We ran ωB97X-D3(BJ) on gaseous SnCl2I2⁻ (doublet, anion of: dichlorodiiodotin) and found that its zero-point energy E_ZP is 0.079 eV, its smallest harmonic wavenumber is 30 cm-1 and its highest harmonic frequency is 326 cm-1. When gaseous SnMeI2⁺ (singlet, cation of: diiodo(methyl)tin) is calculated with ωB97X-D3(BJ), the zero-point energy E_ZP is 1.031 eV, the smallest harmonic wavenumber is 55 cm-1 and the highest harmonic frequency is 3208 cm-1. When gaseous RuHCl3 (name: trichlorohydridoruthenium) is calculated with ωB97X-D3(BJ) (remark: a ground state's spin is unsure), the zero-point energy E_ZP is 0.327 eV, the smallest harmonic wavenumber is 88 cm-1 and the highest harmonic frequency is 2335 cm-1. We ran ωB97X-D3(BJ) on gaseous As(NH2)3 (name: triaminoarsine) and found that its zero-point energy E_ZP is 2.157 eV. We ran ωB97X-D3(BJ) on gaseous AlH3 (name: aluminium trihydride) and found that its zero-point energy E_ZP is 0.508 eV. We ran ωB97X-D3(BJ) on gaseous Hf(CF3)Cl3⁺ (doublet, rearranged, cation of: trichloro(trifluoromethyl)hafnium) and found that its zero-point energy E_ZP is 0.429 eV, its smallest harmonic wavenumber is 32 cm-1 and its highest harmonic frequency is 1416 cm-1. When gaseous SnMe3Ph (name: trimethyl(phenyl)tin) is calculated with ωB97X-D3(BJ), the zero-point energy E_ZP is 5.437 eV. When gaseous TaCl3(OH)⁻ (singlet, anion of: trichloro(hydroxo)tantalum) is calculated with ωB97X-D3(BJ), the zero-point energy E_ZP is 0.438 eV, the smallest harmonic wavenumber is 46 cm-1 and the highest harmonic frequency is 3950 cm-1. We ran ωB97X-D3(BJ) on gaseous TiBr⁻ (triplet, anion of: titanium monobromide) and found that its zero-point energy E_ZP is 0.014 eV and its harmonic vibrational frequency is 229 cm-1. When gaseous SiCl3(NH2)⁺ (doublet, cation of: aminotrichlorosilane) is calculated with ωB97X-D3(BJ), the zero-point energy E_ZP is 0.841 eV, the smallest harmonic wavenumber is 124 cm-1 and the highest harmonic frequency is 3542 cm-1. When gaseous TaH4⁻ (triplet, anion of: tantalum tetrahydride) is calculated with ωB97X-D3(BJ), the zero-point energy E_ZP is 0.544 eV, the smallest harmonic wavenumber is 397 cm-1 and the highest harmonic frequency is 1681 cm-1. When gaseous BH2(NH3)⁻ (singlet, in loosely held pieces, anion of: amminedihydridoboron) is calculated with ωB97X-D3(BJ), the zero-point energy E_ZP is 1.340 eV, the smallest harmonic wavenumber is 216 cm-1 and the highest harmonic frequency is 3644 cm-1. We ran ωB97X-D3(BJ) on gaseous InCl(OtBu)⁻ (singlet, anion of: (tert-butoxo)chloroindium) and found that its zero-point energy E_ZP is 3.416 eV. When gaseous BF2(NH2) (name: aminodifluoroborane) is calculated with ωB97X-D3(BJ), the zero-point energy E_ZP is 1.003 eV, the smallest harmonic wavenumber is 377 cm-1 and the highest harmonic frequency is 3753 cm-1. When gaseous Li(MeCp) (name: (methylcyclopentadienyl)lithium) is calculated with ωB97X-D3(BJ), the zero-point energy E_ZP is 3.084 eV. When gaseous ZnHCl⁻ (doublet, anion of: chlorohydridozinc) is calculated with ωB97X-D3(BJ), the zero-point energy E_ZP is 0.137 eV.